When Rh_C in CN4Si2 (Aea2, No. 41) is calculated with DFT-r2SCAN (remark: the spin is unsure), the m_loc(Rh), q = -4, PAW-sphere projection is 0.47 Bohr magnetons.